Crystal, Space group, Method, Result
CoNiPd₄Si₃ (cobalt nickel palladium silicide), Amm2, DFT (r2SCAN), lowest optical phonon frequency at Γ 66 cm⁻¹; maximum phonon frequency ω_max at the Gamma point (no NAC) 397 cm⁻¹
Co₃Ni₄Pt intermetallic, P4/mmm, DFT (r2SCAN), lowest optical phonon frequency at Γ 66 cm⁻¹; maximum phonon frequency ω_max at the Gamma point (no NAC) 284 cm⁻¹
Y₃NiBS₇, P6₃, DFT (r2SCAN), lowest optical phonon frequency at Γ 65 cm⁻¹
Ge₂SeS, Pmc2₁, r2SCAN+rVV10, lowest optical phonon frequency at Γ 39 cm⁻¹; highest optical phonon frequency for q → 0 including the nonanalytic term 323 cm⁻¹